{"compound": "amorphous indium gallium zinc oxide with an atomic ratio of In:Ga:Zn = 2:1:2", "system": "O atom (bonded to 3 In and 1 Zn; 2.51 Å from the defect) at an O vacancy holding two H (charge 0; as two H on metals; the missing O was bonded to 3 In and 1 Zn; nearest metals In at 2.0 Å, Zn at 2.1 Å, In at 2.2 Å, In at 2.3 Å and Zn at 3.6 Å)", "method": "HSE06 on r2SCAN geometries", "remark": "such values missed their lab check; a learned potential made the glass", "¹⁷O quadrupolar coupling constant C_Q [MHz]": 2.14}
{"compound": "amorphous In-Ga-Zn oxide (In:Ga:Zn = 2:1:3)", "system": "O atom (bonded to 4 Zn; to 1 In and 4 Zn without the defect; 2.83 Å from the defect) at interstitial H (charge -1; as a hydroxyl; nearest metals Ga at 2.3 Å, In at 2.7 Å, Zn at 2.7 Å, In at 2.9 Å and In at 3.0 Å)", "method": "DFT (r2SCAN)", "remark": "such values missed their lab check; a learned potential made the glass; the structure isn't a minimum in HSE06; it may ionize in a larger cell; metals trap two of the electrons, and in HSE06 such forms are almost never as stable as charge +1; the sign means little, as η is near 1", "¹⁷O quadrupolar coupling constant C_Q [MHz]": -1.79, "asymmetry parameter of the nuclear quadrupole interaction": 0.93}
{"compound": "amorphous In-Ga-Zn oxide (In:Ga:Zn = 2:3:1)", "system": "O atom (bonded to 3 In at 2.12 to 2.16 Å), defect-free, quenched sample 8", "method": "DFT (r2SCAN)", "remark": "such values missed their lab check; a learned potential made the glass", "¹⁷O quadrupolar coupling constant C_Q [MHz]": 5.28, "asymmetry parameter of the nuclear quadrupole interaction": 0.55}
{"compound": "non-crystalline In-Ga oxide of metal composition In:Ga = 1:2", "system": "O atom (of a hydroxyl; neighbours Ga at 1.85 Å (which has 4 O), In at 2.25 Å (4 O); H at 0.973 Å; 0.97 Å from the defect) at interstitial H (charge -1; as a hydroxyl; nearest metals Ga at 2.5 Å, Ga at 2.6 Å, In at 2.7 Å, In at 3.2 Å and Ga at 3.2 Å)", "method": "HSE06 on r2SCAN geometries", "remark": "such values missed their lab check; a learned potential made the glass; metals trap two of the electrons, and in HSE06 such forms are almost never as stable as charge +1", "¹⁷O quadrupolar coupling constant C_Q [MHz]": -6.56, "asymmetry parameter of the nuclear quadrupole interaction": 0.85}
{"compound": "non-crystalline In-Zn oxide of metal composition In:Zn = 1:1", "system": "O atom (bonded to 1 In and 3 Zn; to 1 In and 2 Zn without the defect; 3.02 Å from the defect) at an O vacancy (charge 0; the missing O was bonded to 1 In and 3 Zn; nearest metals In at 1.5 Å, Zn at 1.9 Å, Zn at 2.2 Å, Zn at 2.9 Å and Zn at 3.3 Å)", "method": "DFT (r2SCAN)", "remark": "such values missed their lab check; a learned potential made the glass", "¹⁷O quadrupolar coupling constant C_Q [MHz]": -3.33, "asymmetry parameter of the nuclear quadrupole interaction": 0.41}
{"compound": "amorphous In-Ga oxide (In:Ga = 1:1)", "system": "O atom (bonded to 3 Ga at 1.86 to 1.97 Å), defect-free, quenched sample 6", "method": "DFT (r2SCAN)", "remark": "such values missed their lab check; a learned potential made the glass", "¹⁷O quadrupolar coupling constant C_Q [MHz]": 5.22, "asymmetry parameter of the nuclear quadrupole interaction": 0.39}
{"compound": "amorphous In-Ga-Zn oxide (In:Ga:Zn = 3:1:1)", "system": "O atom (bonded to 3 In; 1.88 Å from the defect) at interstitial H (charge +1; as a hydroxyl; nearest metals In at 2.4 Å, Zn at 2.5 Å, Zn at 2.6 Å, In at 2.6 Å and In at 2.6 Å)", "method": "HSE06 on r2SCAN geometries", "remark": "such values missed their lab check; a learned potential made the glass", "¹⁷O quadrupolar coupling constant C_Q [MHz]": 5.89}
{"compound": "non-crystalline Ga-Zn oxide of metal composition Ga:Zn = 1:1", "system": "O atom (bonded to 2 Ga and 1 Zn; 3.46 Å from the defect) at interstitial H (charge -1; as H on metal; nearest metals Ga at 1.5 Å, Zn at 2.1 Å, Ga at 2.7 Å, Zn at 2.9 Å and Ga at 3.1 Å)", "method": "DFT (r2SCAN)", "remark": "such values missed their lab check; a learned potential made the glass; usually not the lowest form at this charge; includes a lasting rearrangement of the glass", "¹⁷O quadrupolar coupling constant C_Q [MHz]": 6.01, "asymmetry parameter of the nuclear quadrupole interaction": 0.17}
{"compound": "non-crystalline In-Zn oxide of metal composition In:Zn = 2:1", "system": "O atom (bonded to 1 In and 3 Zn; 3.44 Å from the defect) at an O vacancy (charge +2; the missing O was bonded to 4 In; nearest metals In at 2.4 Å, In at 2.5 Å, In at 2.5 Å, In at 2.7 Å and Zn at 3.5 Å)", "method": "LAK on r2SCAN geometries", "remark": "such values missed their lab check; a learned potential made the glass", "¹⁷O quadrupolar coupling constant C_Q [MHz]": 2.33}
{"compound": "amorphous indium gallium zinc oxide with an atomic ratio of In:Ga:Zn = 1:2:1", "system": "O atom (bonded to 1 In and 2 Ga; 3.61 Å from the defect) at an O vacancy holding two H (charge +2; as one H on metal and a hydroxyl; the missing O was bonded to 1 In, 1 Ga and 1 Zn; nearest metals Zn at 1.9 Å, Ga at 2.1 Å, In at 2.9 Å, Ga at 3.3 Å and Ga at 3.3 Å)", "method": "HSE06 on r2SCAN geometries", "remark": "such values missed their lab check; a learned potential made the glass", "¹⁷O quadrupolar coupling constant C_Q [MHz]": -3.91}
{"compound": "amorphous indium gallium zinc oxide with an atomic ratio of In:Ga:Zn = 1:1:4", "system": "O atom (bonded to 1 In and 2 Zn; 3.81 Å from the defect) at interstitial H (charge -1; as H on metal; nearest metals Zn at 1.7 Å, In at 2.0 Å, Zn at 2.8 Å, In at 3.3 Å and Zn at 3.4 Å)", "method": "HSE06 on r2SCAN geometries", "remark": "such values missed their lab check; a learned potential made the glass; usually not the lowest form at this charge", "¹⁷O quadrupolar coupling constant C_Q [MHz]": 5.63}
{"compound": "non-crystalline Ga-Zn oxide of metal composition Ga:Zn = 2:1", "system": "O atom (bonded to 1 Ga and 2 Zn; 1.95 Å from the defect) at interstitial H (charge +1; as a hydroxyl; nearest metals Zn at 2.4 Å, Zn at 2.5 Å, Ga at 2.6 Å, Zn at 2.7 Å and Ga at 3.0 Å)", "method": "HSE06 on r2SCAN geometries", "remark": "such values missed their lab check; a learned potential made the glass; includes a lasting rearrangement of the glass", "¹⁷O quadrupolar coupling constant C_Q [MHz]": 4.04}
{"compound": "amorphous indium gallium zinc oxide with an atomic ratio of In:Ga:Zn = 1:4:1", "system": "O atom (bonded to 1 In, 1 Ga and 1 Zn at 1.82 to 2.12 Å), quenched structure 6, no defects", "method": "HSE06 on r2SCAN geometries", "remark": "such values missed their lab check; a learned potential made the glass; the sign means little, as η is near 1", "¹⁷O quadrupolar coupling constant C_Q [MHz]": -4.50}
{"compound": "non-crystalline In-Zn oxide of metal composition In:Zn = 1:3", "system": "O atom (bonded to 1 In and 2 Zn; to 1 In and 3 Zn without the defect; 1.47 Å from the defect) at interstitial H (charge +1; as a hydroxyl; nearest metals Zn at 2.4 Å, Zn at 2.4 Å, Zn at 2.5 Å, Zn at 2.5 Å and In at 3.0 Å)", "method": "DFT (r2SCAN)", "remark": "such values missed their lab check; a learned potential made the glass; includes a lasting rearrangement of the glass", "¹⁷O quadrupolar coupling constant C_Q [MHz]": -2.75, "asymmetry parameter of the nuclear quadrupole interaction": 0.83}
{"compound": "amorphous In-Zn oxide (In:Zn = 1:5)", "system": "O atom (bonded to 4 Zn; 2.89 Å from the defect) at an O vacancy (charge +2; the missing O was bonded to 4 Zn; nearest metals Zn at 1.9 Å, Zn at 1.9 Å, Zn at 2.1 Å, Zn at 2.3 Å and Zn at 3.4 Å)", "method": "HSE06 on r2SCAN geometries", "remark": "such values missed their lab check; a learned potential made the glass; includes a lasting rearrangement of the glass", "¹⁷O quadrupolar coupling constant C_Q [MHz]": -2.47}
{"compound": "amorphous indium gallium zinc oxide with an atomic ratio of In:Ga:Zn = 10:1:1", "system": "O atom (bonded to 3 In and 1 Zn at 1.89 to 2.25 Å), quenched structure 6, no defects", "method": "DFT (r2SCAN)", "remark": "such values missed their lab check; a learned potential made the glass", "¹⁷O quadrupolar coupling constant C_Q [MHz]": -1.34, "asymmetry parameter of the nuclear quadrupole interaction": 0.71}
{"compound": "non-crystalline In-Ga oxide of metal composition In:Ga = 2:1", "system": "O atom (bonded to 2 In and 1 Ga; 3.05 Å from the defect) at an O vacancy holding two H (charge +2; as one H on metal and a hydroxyl; the missing O was bonded to 4 In; nearest metals In at 2.1 Å, In at 2.2 Å, In at 2.5 Å, In at 2.6 Å and Ga at 3.6 Å)", "method": "DFT (r2SCAN)", "remark": "such values missed their lab check; a learned potential made the glass", "¹⁷O quadrupolar coupling constant C_Q [MHz]": -4.28, "asymmetry parameter of the nuclear quadrupole interaction": 0.86}
{"compound": "amorphous InGaZnO₄ (a-InGaZnO₄)", "system": "O atom (bonded to 2 In and 1 Zn; 3.66 Å from the defect) at an O vacancy with one H 2.3 Å away (charge -1; as H on metal; the missing O was bonded to 3 In and 1 Ga; the metals nearest to the vacant site are In at 1.9 Å, In at 1.9 Å, Ga at 2.1 Å, In at 2.6 Å and Ga at 3.6 Å)", "method": "HSE06 on r2SCAN geometries", "remark": "such values missed their lab check; a learned potential made the glass; it may ionize in a larger cell; metals trap two of the electrons, and in HSE06 such forms are almost never as stable as charge +1", "¹⁷O quadrupolar coupling constant C_Q [MHz]": 3.94}
{"compound": "amorphous indium gallium zinc oxide with an atomic ratio of In:Ga:Zn = 5:1:6", "system": "O atom (bonded to 3 In; 3.77 Å from the defect) at interstitial H (charge +1; as a hydroxyl; nearest metals Ga at 2.4 Å, In at 2.6 Å, Zn at 2.9 Å, In at 3.1 Å and In at 3.2 Å)", "method": "HSE06 on r2SCAN geometries", "remark": "such values missed their lab check; a learned potential made the glass", "¹⁷O quadrupolar coupling constant C_Q [MHz]": 5.79}
{"compound": "amorphous In-Zn oxide (In:Zn = 1:2)", "system": "O atom (bonded to 3 In; 3.32 Å from the defect) at an O vacancy (charge 0; the missing O was bonded to 2 In and 2 Zn; nearest metals In at 1.8 Å, Zn at 1.8 Å, Zn at 2.5 Å, In at 2.7 Å and Zn at 3.1 Å)", "method": "DFT (r2SCAN)", "remark": "such values missed their lab check; a learned potential made the glass; the sign means little, as η is near 1", "¹⁷O quadrupolar coupling constant C_Q [MHz]": 3.75, "asymmetry parameter of the nuclear quadrupole interaction": 0.91}
{"compound": "amorphous indium gallium zinc oxide with an atomic ratio of In:Ga:Zn = 2:1:1", "system": "O atom (neighbours Ga at 1.88 Å (which has 4 O), Ga at 2.01 Å (4 O), Zn at 2.07 Å (4 O), In at 2.24 Å (5 O); 2.52 Å from the defect) at an O vacancy (charge +2; the missing O was bonded to 2 Ga and 1 Zn; nearest metals Ga at 1.8 Å, Zn at 1.9 Å, Ga at 2.7 Å, Ga at 2.7 Å and Ga at 3.4 Å)", "method": "DFT (r2SCAN)", "remark": "such values missed their lab check; a learned potential made the glass", "¹⁷O quadrupolar coupling constant C_Q [MHz]": 3.30, "asymmetry parameter of the nuclear quadrupole interaction": 0.59}
{"compound": "non-crystalline In-Ga oxide of metal composition In:Ga = 1:5", "system": "O atom (bonded to 1 In and 2 Ga; 2.96 Å from the defect) at interstitial H (charge -1; as a hydroxyl; nearest metals Ga at 2.3 Å, Ga at 2.8 Å, Ga at 2.8 Å, Ga at 2.8 Å and Ga at 3.2 Å)", "method": "LAK on r2SCAN geometries", "remark": "such values missed their lab check; a learned potential made the glass; the structure isn't a minimum in HSE06; metals trap two of the electrons, and in HSE06 such forms are almost never as stable as charge +1", "¹⁷O quadrupolar coupling constant C_Q [MHz]": 4.93}
{"compound": "amorphous Ga₂O₃ (a-Ga₂O₃)", "system": "O atom (bonded to 3 Ga; 3.57 Å from the defect) at an O vacancy holding one H (charge -1; as H on metal; the missing O was bonded to 3 Ga; nearest metals Ga at 1.9 Å, Ga at 2.0 Å, Ga at 2.2 Å, Ga at 3.0 Å and Ga at 3.2 Å)", "method": "LAK on r2SCAN geometries", "remark": "such values missed their lab check; a learned potential made the glass; metals trap two of the electrons", "¹⁷O quadrupolar coupling constant C_Q [MHz]": 4.37}
{"compound": "amorphous In-Ga-Zn oxide (In:Ga:Zn = 1:1:2)", "system": "O atom (bonded to 1 In, 1 Ga and 2 Zn; 3.44 Å from the defect) at interstitial H (charge +1; as a hydroxyl; nearest metals Zn at 2.5 Å, Zn at 2.5 Å, In at 2.7 Å, In at 2.7 Å and In at 2.7 Å)", "method": "LAK on r2SCAN geometries", "remark": "such values missed their lab check; a learned potential made the glass; includes a lasting rearrangement of the glass", "¹⁷O quadrupolar coupling constant C_Q [MHz]": 3.47}
{"compound": "non-crystalline Ga-Zn oxide of metal composition Ga:Zn = 5:1", "system": "O atom (bonded to 3 Ga at 1.83 to 1.95 Å) (the 3rd highest in coupling of 3 such), quenched structure 4, no defects", "method": "DFT (r2SCAN)", "remark": "such values missed their lab check; a learned potential made the glass", "¹⁷O quadrupolar coupling constant C_Q [MHz]": 3.99, "asymmetry parameter of the nuclear quadrupole interaction": 0.88}
{"compound": "non-crystalline In-Ga oxide of metal composition In:Ga = 3:1", "system": "O atom (bonded to 2 In and 1 Ga; 3.26 Å from the defect) (the lower in coupling of 2 such) at two interstitial H from a split H2 (charge 0; as one H on metal and a hydroxyl; the metals nearest to either H are In at 1.9 Å, In at 2.4 Å, Ga at 2.4 Å, In at 2.5 Å and In at 2.9 Å)", "method": "DFT (r2SCAN)", "remark": "such values missed their lab check; a learned potential made the glass", "¹⁷O quadrupolar coupling constant C_Q [MHz]": 3.96, "asymmetry parameter of the nuclear quadrupole interaction": 0.83}
{"compound": "amorphous indium gallium zinc oxide with an atomic ratio of In:Ga:Zn = 4:1:1", "system": "O atom (bonded to 4 In at 2.06 to 2.35 Å) (the lower in coupling of 2 such), quenched structure 5, no defects", "method": "DFT (r2SCAN)", "remark": "such values missed their lab check; a learned potential made the glass", "¹⁷O quadrupolar coupling constant C_Q [MHz]": -3.11, "asymmetry parameter of the nuclear quadrupole interaction": 0.65}
{"compound": "amorphous In-Ga-Zn oxide (In:Ga:Zn = 3:2:1)", "system": "O atom (bonded to 2 In and 2 Ga; 3.90 Å from the defect) at interstitial H (charge +1; as a hydroxyl; nearest metals Zn at 2.3 Å, Ga at 2.4 Å, In at 2.6 Å, Ga at 3.0 Å and In at 3.0 Å)", "method": "HSE06 on r2SCAN geometries", "remark": "such values missed their lab check; a learned potential made the glass", "¹⁷O quadrupolar coupling constant C_Q [MHz]": -2.04}
{"compound": "amorphous In₂O₃ (a-In₂O₃)", "system": "O atom (bonded to 4 In at 2.12 to 2.20 Å), quenched structure 5, no defects", "method": "HSE06 on r2SCAN geometries", "remark": "such values missed their lab check; a learned potential made the glass", "¹⁷O quadrupolar coupling constant C_Q [MHz]": -2.41}
{"compound": "non-crystalline In-Zn oxide of metal composition In:Zn = 5:1", "system": "O atom (bonded to 3 In; 3.28 Å from the defect) at an O vacancy (charge +2; the missing O was bonded to 3 In and 1 Zn; nearest metals In at 2.2 Å, In at 2.3 Å, Zn at 2.7 Å, In at 2.7 Å and In at 3.4 Å)", "method": "DFT (r2SCAN)", "remark": "such values missed their lab check; a learned potential made the glass", "¹⁷O quadrupolar coupling constant C_Q [MHz]": 4.76, "asymmetry parameter of the nuclear quadrupole interaction": 0.52}
{"compound": "non-crystalline Ga-Zn oxide of metal composition Ga:Zn = 1:2", "system": "O atom (bonded to 1 Ga and 2 Zn; 3.17 Å from the defect) at an O vacancy with one H 3.9 Å away (charge -1; as H on metal; the missing O was bonded to 4 Zn; the metals nearest to the vacant site are Zn at 1.6 Å, Zn at 1.8 Å, Zn at 1.9 Å, Zn at 2.1 Å and Zn at 2.9 Å)", "method": "DFT (r2SCAN)", "remark": "such values missed their lab check; a learned potential made the glass; it may ionize in a larger cell; metals trap two of the electrons, and in HSE06 such forms are almost never as stable as charge +1", "¹⁷O quadrupolar coupling constant C_Q [MHz]": 3.17, "asymmetry parameter of the nuclear quadrupole interaction": 0.57}